Calculated properties

HSE06 predicts that a substitutional Be impurity (BeC) in diamond (carbon) (in its lowest form at each charge) (remark: the spin is unsure) has a lowest principal elastic dipole moment at charge 0 (positive sign: defect expands the lattice) of 9.5 eV, a median of the three elastic dipole tensor eigenvalues for the defect with charge 0 (positive when the crystal tends to expand) of 9.5 eV and a largest principal value of the elastic dipole tensor in charge state 0 (positive for lattice expansion) of 18.5 eV.